Calculated properties

| Compound | Symmetry | Case | Method | Remark | Result |
|---|---|---|---|---|---|
| monoclinic HfO2 | P21/c | C on O's site next to Zr on Hf's site, charge -1, spin 1/2, on the O site with 4 Hf at a mean 2.20 Å, about C1 symmetry, nucleus: Zr with 6 O at 2.06 to 2.30 Å and 1 C at 2.18 Å, part of the defect, 2.18 Å from the atom with the most spin | DD-PBE0 on HSE06 geometries | this charge is never the stable one; the isotropic part lacks core polarization | ⁹¹Zr dipolar hyperfine term T (A∥ = a_iso + 2T) -8.41 MHz |
| O-covered Ir(111) (0.25 ML, fcc sites, 2×2) | - | surface Ir atom (bonded to 9 Ir, and to Cl of the adsorbate; 1.2 Å below the adsorbate-free surface's top heavy atom; one of 2 alike) beside intact adsorbed NbCl5, surface concentration Γ = 0.98 nm⁻² | r²SCAN+rVV10 | partly dissociated, with a bond stretched by over 18%; at best metastable, as a reacted form is lower; a bond of the surface opens | smallest bonded Ir–Ir distance 2.68 angstrom; largest bond length d(Ir–Ir) 2.75 angstrom; iridium–chlorine bond distance to the adsorbate 2.37 angstrom |
| amorphous In-Ga-Zn oxide (In:Ga:Zn = 3:2:1) | - | O atom (bonded to 3 In; 3.19 Å from the defect) at interstitial H (charge -1; as a hydroxyl; nearest metals Ga at 2.4 Å, In at 2.8 Å, Zn at 2.9 Å, Zn at 3.0 Å and Ga at 3.6 Å) | DFT (r2SCAN) | such values missed their lab check; a learned potential made the glass; it may ionize in a larger cell; metals trap two of the electrons, and in HSE06 such forms are almost never as stable as charge +1; includes a lasting rearrangement of the glass | ¹⁷O quadrupole coupling constant (C_Q) 5.33 MHz; asymmetry parameter η of the electric field gradient tensor 0.35 |
| H-passivated 4H-SiC(000-1), one H per surface C, after H→Br exchange of 1.0 atoms per nm² | - | 0.98 nm² slab cell | r²SCAN+rVV10 | from a provisional projection; on the hexagonally stacked one of this polytype's two terraces | mean ICOHP of the intact C–Si back bonds before modification, for surface C bonded to 1 Br of the added atoms -7.27 eV; mean ICOHP of remaining carbon–silicon back bonds after the modification at surface C attached to 1 added Br -7.22 eV |
| amorphous SiO2 with 1.4 free OH per nm² | - | etch step (*O)Si(OH)3 + H2O(g) + H2O(g) → *OH + H2O(g) + Si(OH)4(g) (H2O breaking the last Si-O back bond, with a second H2O as the proton's relay; once the site has reacted with 2 H2O), at the Si that starts bonded to O at 1.62, O at 1.63, O at 1.63 and O at 1.64 Å, whose 1.64 Å bond breaks, 1.45 nm² cell | r²SCAN+rVV10 | one patch of a glass that a learned potential made; one site of one small amorphous model; the surface is metastable, as it has a lower form | highest occupied level of the slab relative to the vacuum level before reaction -8.06 eV; vacuum-referenced lowest unoccupied eigenvalue of the slab prior to the step -2.15 eV; slab HOMO energy vs. vacuum after reaction, with any gas-phase product removed -8.02 eV; lowest unoccupied energy level of the slab relative to vacuum after the reaction step and removal of any gaseous product -2.01 eV |
| aqueous conversion of [Ga(C3H4N2)2(OH)(H2O)3]²⁺ (octahedral, singlet, ligand bound by 2 ring N, protonated at ring N ×2) to [Ga(C3H4N2)2(OH)(H2O)2]²⁺ (trigonal bipyramidal, singlet, ligand bound by 2 ring N, protonated at ring N ×2) | - | balanced by liquid water; ligand, in any protonation state: pyrazole | LC-ωPBE-D3(BJ)/SMD//B3LYP-D4 with no outer waters | not checked against measurements | standard ΔG at 25 °C 7.2 kJ/mol |
| bare (010) β-Ga2O3 | - | F atom (in F5W; bonded to W; F-W 1.87 Å; one of 2 alike) of reacted WF6 (split into F5W (on Ga and O) and F (on Ga)), surface concentration Γ = 0.73 nm⁻² | r²SCAN ΔSCF on r²SCAN+rVV10 geometries | its lab check passed, but had no case like this; the surface is metastable, as it has a lower form; other products may be lower | BE(F 1s) relative to E_vac of the surface prior to adsorption (single-line experimental calibration) 691.11 eV |
| rock-salt GaN co-doped with 8.33 at.% Mg and 8.33 at.% Sn (cation basis) | - | zero external stress, random alloy modelled by one Ga40Mg4Sn4N48 SQS | r²SCAN+rVV10 | - | CN_eff(N) 5.9; average first-shell bond length of N 2.123 angstrom |
| COOH on (CH3)3CN-precovered Mo(110) (2.9 (CH3)3CN/nm²) | - | slab cell with a surface area of 1.75 nm² | r²SCAN+rVV10//rev-vdW-DF2 | the same calculation in rev-vdW-DF2 missed its lab check on clean surfaces | formation energy referenced to gas-phase H2O, CH4 and H2 0.79 eV |
| orthorhombic Hf0.5Zr0.5O2 between TiN(111) electrodes with 5.6 more O per nm² | - | Ti atom (bonded to 3 N at 2.07 to 2.13 Å and 2 O at 2.13 to 2.20 Å; 2.1 Å from the defect's centre; in the electrode's outer plane that the polarization points towards) at an O vacancy (1.5 Å outside the electrode's outer plane that the polarization points towards) in a stack | LAK ΔSCF on r²SCAN geometries | atoms' shifts narrowly missed their lab check; one small model of the interface; the oxide has a head-to-head domain wall; includes a wider rearrangement of the stack; atoms move off their sites | Ti 2p3/2 core-electron binding energy (CEBE) from the Fermi level, with one-line calibration to experiment 454.47 eV; E_B(Ti 2p) − mean E_B(Ti 2p, defect-free electrode interior) -0.55 eV |
| cubic elemental ruthenium | Fm-3m | uniaxial strain ⊥ (100), zero transverse strain | DFT (r2SCAN) | run without spin, though a magnetic state lies lower at the highest stress | volumetric strain at a tensile strain of 1.2% 1.2 %; volumetric strain at a tensile strain of 3% 3.0 %; volumetric strain at a tensile strain of 6% 6.0 % |
| bare AlN (10-10) substrate | - | O atom (bonded to C, and to Al of the surface; O-C 1.21 Å, O-surface Al 1.87 Å; one of 2 alike) of intact adsorbed Mo(CO)6, surface concentration Γ = 1.08 nm⁻² | r²SCAN on r²SCAN+rVV10 geometries | a bond of the surface opens | O Bader charge (ground state) -1.35 e; Bader charge of O with the core hole (hole charge included) -0.83 e; gain in QTAIM electron population of the adsorbate due to the core hole (exaggerates the charge transfer) 0.22; CLS_max − CLS_min for O 1s over like atoms (initial state) 0.12 eV |
| otherwise H-covered Si(110) | - | band of the Si-H stretch of SiH bonded to Ge and two Si (one mode per cell) beside the reacting site before the step SiH4(g) → SiH3* + H* (at two bonded surface atoms (bare Ge and bare Ge)), 1.3 nm² cell | DFT-PBEsol | - | average length of the stretching bonds 1.513 angstrom |
| α-aluminum(III) oxide | R-3c | Fe_{Al} center, q = +1, 2 unpaired spins | DFT (r2SCAN) | - | distance of the iron atom from its nominal lattice position 0.07 angstrom |
| gaseous Al(C5Me5)Me2 | - | name: dimethyl(pentamethylcyclopentadienyl)aluminium | G0W0@ωB97X-D3(BJ)//ωB97X-D3(BJ) | not checked against measurements | binding energy of occupied level 2, counted from the highest, with levels of like energy grouped 8.3 eV; binding energy of occupied level 3, counted from the highest, with levels of like energy grouped 9.6 eV; binding energy of occupied level 4, counted from the highest, with levels of like energy grouped 10.7 eV; binding energy of occupied level 5, counted from the highest, with levels of like energy grouped 11.8 eV; binding energy of occupied level 6, counted from the highest, with levels of like energy grouped 12.7 eV; binding energy of occupied level 7, counted from the highest, with levels of like energy grouped 12.8 eV |
| monoclinic zirconium(IV) oxide | P21/c | vanadium-for-Zr substitution, charge +2, spin 1/2, about C1 symmetry, nucleus: Zr with 7 O at 2.01 to 2.32 Å, 2.15 Å from the atom with the most spin | r²SCAN on HSE06 geometries | hardly checked against measurements for such a metal; a lower, rearranged state exists; the isotropic part lacks core polarization; in a test radical the isotropic part was over 25% off the all-electron value | ⁹¹Zr dipolar hyperfine term T (A∥ = a_iso + 2T) 0.50 MHz |
| product complex of the gas-phase protolysis Rh(MeCp)(chd) + CH3OH → Rh(CH3O)(chd) + MeCpH | - | singlet; MeCpH: 1-methylcyclopentadiene, chd: 1,3-cyclohexadiene | r²SCAN-D4//ωB97X-D3(BJ) | not checked against measurements | relative enthalpy ΔH at 298 K (isolated reactants taken as zero) 67.8 kJ/mol |
| trigonal Al3Ni2 | P-3m1 | B at a vacancy trap on the Ni sublattice, B with 8 Al and 3 Ni neighbors | PBEsol on rescaled r²SCAN geometries | not checked against measurements; the lowest interstitial has a host atom off its site, which may take a high barrier to reach; in the undisturbed crystal it would dissolve less, bind to vacancies more strongly and perhaps move faster | E_b of interstitial B to the vacancy (no ZPE, E_b > 0 for attraction) 1.19 eV; energy released when the vacancy captures an interstitial B atom (positive if exothermic, with r²SCAN zero-point correction) 1.19 eV |
| zinc-blende gallium monoarsenide | F-43m | Pd_{Ga} center, total spin moment of 2 μB in the -1 charge state and 1 μB in the -2 charge state | DD-r²SCAN + one-dimensional multiphonon theory with HSE06 coupling | the spin is unsure; from an extrapolated curve; such values missed their lab check badly, and real capture can be far faster | σ_n(T = 300 K) for direct multiphonon capture of an electron at a defect of charge -1 6.2e-17 cm² |
| Ru at the coincidence boundary between Rh (111) and TiN (001) | - | A = 1.00 nm² per solute, coincidence lattice of 16:11 surface meshes, azimuthal rotation 4.3°, TiN strained by 2.4% and -0.8% | DFT (r2SCAN) | this method missed its lab check; an idealized interface, with no sites tried inside the TiN; the host has moments that may be an artifact | effect of solute on work of separation, per solute atom, Rice-Wang (positive = cohesion-enhancing, negative = embrittling), Rh-side fracture surface carrying the solute -0.10 eV; ΔW_sep (solute on the Rh fracture surface) -0.02 J/m2 |
| wurtzite GaN | P63mc | Mo on Ga's site, charge +1, spin 1, about C3v symmetry, nucleus: N with 4 Ga at 1.94 to 1.95 Å, 4.98 Å from the atom with the most spin, mean of 3 alike | DD-PBE0 on HSE06 geometries | - | isotropic part of the nitrogen-14 hyperfine tensor 0.72 MHz; axial part b of the ¹⁴N hyperfine interaction (A∥ = a_iso + 2b) 0.12 MHz; ¹⁴N nuclear quadrupole coupling constant 0.17 MHz; Voronoi spin population of the atom 0.004 electrons |
| tetragonal lead(II) titanate | P4mm | Ta_{Ti} center, Δμ_i = 0 for all elements, relative to the elemental phases | hybrid DFT (HSE06) | a hybrid suits this metal reservoir poorly; not checked against measurements | formation energy (E_F = E_g/2) 0.11 eV |
| HfZrO4 | Pc | Ta on Hf's site, net spin 1 μB at charge 0 and 2 μB at charge -1 | DD-r²SCAN | - | generalised configuration coordinate offset ΔQ between the 0 and -1 charge states 1.41 amu^½ Å; maximum ionic displacement between the 0 and -1 charge states 0.15 angstrom |
| CoCp(CO)2 adsorbed on Si-terminated CoSi2(111) precovered with 5.4 CH3 per nm² | - | slab cell with a surface area of 1.49 nm² | RPBE//rev-vdW-DF2 | the same calculation in rev-vdW-DF2 missed its lab check on clean surfaces; the surface itself rearranges | adsorption energy (negative values indicate binding) 0.86 eV; weakening of adsorption relative to the clean surface (positive if weaker) 0.81 eV |